First-principles data

transition-state theory on r2SCAN+rVV10 gives the reaction Ru(tmm)(CO)3 → Ru(tmm)(CO)3* (between the inhibitors; Ru(tmm)(CO)3 = tricarbonyl(trimethylenemethane)ruthenium) at a full inhibitor layer of ethanol (bound by EtOH → C2H5O* + ½ H2; 5.7 per nm²), less one molecule per cell, on bare Ru(0001) (1.57 nm² cell, gas at 10 Pa) (remark: not checked against measurements; from a constrained structure, not a true saddle; the inhibitors move aside, over an unknown barrier; the top may be a constrained point on the way into the layer; with estimated vibrations) a log10 of the prefactor of the reaction from the adsorbed state in s⁻¹ (250 °C) of 12.1 and a log10 of the rate constant of the reaction from the adsorbed state in s⁻¹ (250 °C) of 6.4.

DFT-HSE06 predicts that the molecular O2 interstitial defect in amorphous InZnO (In/Zn = 1/5) (remark: a learned potential made the glass; not checked against measurements, and a related check on crystals missed; the sites that gave a value needn't be typical) has a standard deviation over sites beside voids of the effective correlation energy U of 0.75 eV.

PBE0-D3(BJ) predicts that gaseous B(tBu)Cl2 has a B-C distance (centre to ligand) of 1.572 Å, a B-Cl distance (centre to ligand) of 1.753 Å, an intrinsic atomic orbital charge on the central B of 0.22 e and a Bader charge on the central B of 1.99 e.

PBE0-D3(BJ)//ωB97X-D3(BJ) gives the gas-phase ion-pair formation e⁻ + PMe2(NEt2) → PMe2⁻ + NEt2⁺ (rearranged) + e⁻ (remark: not checked against measurements) a thermochemical threshold energy at 0 K of 7.45 eV.

ωB97X-D3(BJ) predicts that gas-phase abstraction from Ga(C2H5)3 by atomic hydrogen to form Ga(CH3CH)(C2H5)2 and H2 has a C-H distance (reacting bond in the first reactant) of 1.11 Å, a C-H Mayer bond order (reacting bond in the first reactant) of 0.92, a Hirshfeld charge on the Ga in the first reactant of 0.50 e and a Hirshfeld charge on the C at the reaction site in the first reactant of -0.23 e.

RPBE//rev-vdW-DF2 gives CHCHO* dissociation into HCO* and CH* on Rh(111) (remark: not checked against measurements) a reaction energy (each species adsorbed separately) of -0.26 eV.

PBE0-D3(BJ)//ωB97X-D3(BJ) predicts that dissociative ionization of gaseous Fe(CO)4(PH3) to Fe(CO)3(PH3)⁺ + CO + 2e⁻ by electron impact (remark: not checked against measurements; the double hybrid and the other functionals disagree; a ground state's spin is unsure) has a thermochemical threshold energy at 0 K of 8.27 eV.

DFT-PBEsol gives In on Si's site next to a vacancy of Si in diamond cubic Si (Fd-3m) (in the lowest form on its migration path) (remark: the same calculation in r2SCAN missed its lab check) a lowest principal value of the elastic dipole (positive if it expands the crystal) (charge 0) of -16.3 eV, a middle principal value of the elastic dipole (positive if it expands the crystal) (charge 0) of -6.5 eV and a highest principal value of the elastic dipole (positive if it expands the crystal) (charge 0) of -1.6 eV.

RPBE//rev-vdW-DF2 predicts that SiBr3N(CH3)2* → N(CH3)2* + SiBr3* on Si-terminated tetragonal MoSi2(112) (remark: only an estimate, as no saddle converged) has an energy of the transition state relative to the gas-phase reactant of 1.21 eV.

B3LYP-D4/C-PCM predicts that the second transition state in the aqueous cleavage of the B-O bond of B(OH)2-OSi(OH)3 (a cluster model of borosilicate glass) by F⁻ with NH4⁺ (3 further explicit waters, etchant at 1 mol/L, its parts already together, associative path; at this point: B-O breaks) has a B-O distance (bond to the leaving group) of 2.301 Å and a magnitude of the imaginary frequency of 125 cm-1.

rev-vdW-DF2 gives Ni adatom on free-standing monolayer 2H-MoTe2 (remark: the same atoms are lower as another defect; not checked against measurements) a binding energy of the free neutral atom to the sheet (positive if bound) of 3.11 eV.

transition-state theory with Eckart tunneling on r2SCAN-D4//ωB97X-D3(BJ) predicts that the gas-phase protolysis Ga(CH3)3 + HCl → Ga(CH3)2Cl + CH4 (remark: the same calculation in ωB97M-V missed its lab check on rates) has a log10 of the rate constant in cm³ molecule⁻¹ s⁻¹ (100 °C, high-pressure limit) of -12.8, a log10 of the rate constant in cm³ molecule⁻¹ s⁻¹ (200 °C, high-pressure limit) of -12.8, a log10 of the rate constant in cm³ molecule⁻¹ s⁻¹ (300 °C, high-pressure limit) of -12.8 and a log10 of the rate constant in cm³ molecule⁻¹ s⁻¹ (400 °C, high-pressure limit) of -12.7.

transition-state theory on optB88-vdW//r2SCAN+rVV10 predicts that tricarbonyl(cycloheptatriene)molybdenum adsorbed on a full inhibitor layer of trimethoxy(propyl)silane (bound by Si(nPr)(OMe)3 + H* → SiC5H13O2* + CH4O; 2.8 per nm²), less one molecule per cell, on OH-terminated amorphous SiO2 (4.1 OH nm⁻²) (1.45 nm² of surface per supercell) (remark: not checked against measurements; one patch of a glass that a learned potential made; the slab has a lower form; with estimated vibrations) has a Arrhenius activation energy of molecular desorption (250 °C) of 1.12 eV, a log10 of the rate constant of molecular desorption in s⁻¹ (150 °C) of 4.6, a log10 of the rate constant of molecular desorption in s⁻¹ (250 °C) of 7.2 and a log10 of the rate constant of molecular desorption in s⁻¹ (350 °C) of 8.9.

r2SCAN ΔSCF on r2SCAN+rVV10 geometries predicts that an O atom (in C6H5CoO; bonded to C, and to 2 W of the surface) of reacted CoCp(CO)2 (split into C6H5CoO (on W) and CO (on W)) on adsorbate-free W(110) (θ = 0.88 nm⁻²) (remark: its lab check passed, but had no case like this; other products may be lower) has a core-level O 1s binding energy (from the Fermi level, calibrated to one measured line) of 531.20 eV.

LC-ωPBE predicts that a Ge dangling bond (backed by two Si and one Ge) near the interface of SiO2 on relaxed Si0.75Ge0.25(001) (0.9 Å into the Si0.75Ge0.25 from interface 1, total charge 0, reaction: Ge• + H2 → Ge-H + H) (remark: one path at one site in one model; the released atom ends up bonded, not free; an end point may not be fully relaxed; the same calculation in HSE06 missed its lab check) has a forward barrier of 1.39 eV, a reverse barrier of 0.56 eV and a reaction energy (final less initial state) of 0.83 eV.

DFT-r2SCAN predicts that a Ga atom (bonded to 5 O; 3.06 Å from the defect) at an O vacancy holding one H (charge +1; as H on metal; the missing O was bonded to 2 In and 1 Ga; nearest metals In at 2.0 Å, In at 2.1 Å, Ga at 2.8 Å, In at 3.1 Å and Ga at 3.2 Å) in amorphous InGaO_x (In/Ga = 2/1) (remark: such values missed their lab check; a learned potential made the glass; includes a lasting rearrangement of the glass) has a quadrupole coupling C_Q of ⁷¹Ga of -8.2 MHz and a field-gradient asymmetry η of 0.89.